Simulation summary

Compound, Symmetry, Functional, Remark, Result
CoGaGe, P4/nmm, r²SCAN, "metallic, and in good metals electrons carry most of the heat", "electronic contribution to the thermal conductivity (WF law, PBEsol, 300 K) 32 W/m-K; Pugh's ratio B/G 1.63; longitudinal acoustic velocity 5.54 km/s; transverse sound velocity 3.22 km/s; average sound velocity 3.57 km/s; T_Debye 439 K; amorphous limit of the lattice thermal conductivity 1.1 W/m-K"
V3C, Cmcm, r²SCAN, "metallic, and in good metals electrons carry most of the heat", electronic thermal conductivity from the Wiedemann–Franz law at 300 K 36 W/m-K; Pugh's ratio B/G 1.80; longitudinal acoustic velocity 8.41 km/s; transverse sound velocity 4.75 km/s; average sound velocity 5.28 km/s; T_Debye 713 K; amorphous limit of the lattice thermal conductivity 2.0 W/m-K
MgPdSn, F4̄3m, r²SCAN, "metallic, and in good metals electrons carry most of the heat", electronic thermal conductivity from the Wiedemann–Franz law at 300 K 110 W/m-K; Pugh's ratio B/G 2.83; longitudinal acoustic velocity 4.39 km/s; transverse sound velocity 2.15 km/s; average sound velocity 2.42 km/s; T_Debye 262 K; amorphous limit of the lattice thermal conductivity 0.64 W/m-K
Zr₄TiZn₃, P4/mmm, r²SCAN, "metallic, and in good metals electrons carry most of the heat", "electronic contribution to the thermal conductivity (WF law, PBEsol, 300 K) 10 W/m-K; Pugh's ratio B/G 2.80; longitudinal acoustic velocity 4.88 km/s; transverse sound velocity 2.40 km/s; average sound velocity 2.69 km/s; T_Debye 300 K; amorphous limit of the lattice thermal conductivity 0.76 W/m-K"